## A-La2O3, Zr–N complex (Zr_La–N_O), charge +3, spin 1/2, on the O site with 4 La at a mean 2.39 Å, about C1 symmetry, nucleus: La with 7 O at 2.32 to 2.75 Å and 1 N at 3.26 Å, 3.26 Å from the atom with the most spin
DD-PBE0 on HSE06 geometries results
remark: the isotropic part lacks core polarization
isotropic hyperfine constant a_iso of ¹³⁹La: 13.4 MHz
lanthanum-139 axial hyperfine parameter b (with A∥ = a + 2b): 5.58 MHz